DFT results

Within MACE-MPA-0 (machine-learned potential), LaYAl2O6 (lanthanum yttrium aluminum oxide) in R32 (remark: doubtful: the cell and its end members may not have kept one structure) is found to have a ΔE_mix vs. R-3c YAlO3 and R-3c LaAlO3 of 8.203 meV atom⁻¹.
The (110) surface plane of chalcopyrite silver gallium disulfide (4.0 Å thick layer) was studied in revPBE, where its CBM depth below vacuum equals 3.58 eV.
The (100) surface of In5N2P2As in I-4m2 (5.9 Å film) was studied in DFT (PBEsol), where its IP equals 4.74 eV.
Within DFT (PBEsol), a neutral O monovacancy (V(O)) (5-fold site) in orthorhombic potassium metaniobate (30-site supercell, all Δμ = 0 relative to the elemental phases) (remark: doubtful: it includes the strain energy of another functional's geometry) is found to have a defect formation enthalpy ΔHf of 5.49 eV.
A neutral Te monovacancy (V(Te)) (site 1 of 2) in In4Te2SeS in P3m1 (32-site supercell, all Δμ = 0 relative to the elemental phases) was studied in DFT-LDA (remark: doubtful: it includes the strain energy of another functional's geometry), where its defect formation enthalpy ΔHf equals 2.03 eV.
Experiment gives CaB6 (Pm-3m) a work function of 2.86 eV (thermionic emitter). Within DFT (PBEsol), the (110) surface plane of calcium boride (CaB6) in Pm-3m (8.8 Å thick layer) is found to have a work function of 5.13 eV.
Within GLLB-SC, BiAsS2I2 in Pmc21 is found to have a directional harmonic mean hole mass ⟨1/mh*⟩⁻¹ of 0.713 m0.
A (11-20) film of TiS (about 11 Å thick, with Te for the outermost S) was studied in PW91, where its net magnetization equals 0.14 μ_B/atom.
Within PBE0@PBE, the (100) surface of Li3PS4 in I-42m (13.9 Å film) is found to have a CBM depth below vacuum of 2.80 eV.
The (100) surface of Ge2Si in C2/m (17.8 Å film, hydrogen-capped) was studied in DFT (PBEsol), where its IP equals 4.32 eV.
B substituting for C (B(C)) (site 3 of 4) in Zr2Ta5C7 (zirconium tantalum carbide) in C2/m (1 out of 21) was studied in DFT (PBE), where its density of states within about 0.4 eV of the Fermi energy equals 0.290 states/eV per atom.
Within PBE+D3(BJ), Ge substituting for Ga (Ge(Ga)) (site 1 of 2) in gallium monoselenide (GaSe) in P-6m2 (6.25% Ge doping) is found to have an a of 3.786 angstrom, a length of lattice vector c of 15.88 angstrom, a mean distance between the dopant and its 4 nearest neighbours of 2.547 angstrom and a change in average atomic volume of 0.792 %.
A neutral S antisite on the Sn site (S(Sn)) in SnPt2S6 (tin platinum sulfide) in P-3m1 (36-site supercell, all Δμ = 0 relative to the elemental phases) was studied in SevenNet-0+D3(BJ) (machine-learned potential), where its defect formation enthalpy ΔHf equals 2.80 eV.
Within PET-MAD-S 1.6 (machine-learned potential), Ta2GeSe in Imm2 is found to have a volume per atom of 17.5 Å^3/atom.
A neutral Se monovacancy (V(Se)) (next to 3 Ga) in InGaSe2 (indium gallium selenide) in P-6m2 (32-site supercell, all Δμ = 0 relative to the elemental phases) was studied in DFT-LDA (remark: doubtful: it includes the strain energy of another functional's geometry), where its defect formation enthalpy ΔHf equals 3.20 eV.
A neutral S vacancy (next to 1 Mg and 3 Zn) in Mg2Zn2S3Se in P3m1 (32-atom cell, from the pure elements) was studied in PET-OMat-S (machine-learned potential), where its defect formation enthalpy ΔHf equals 3.71 eV.